Calculated properties

Ga<sub>3</sub>P<sub>2</sub>As (P6<sub>3</sub>mc), Cd substitutional on Ga (CdGa) (next to 1 As and 3 P), 1/24 substitution
functional: r²SCAN+D3(BJ)-ATM
remark: doubtful
total spin moment per cell: 0.365 μ_B
max. atomic spin moment m<sub>s</sub>: 0.040 μ_B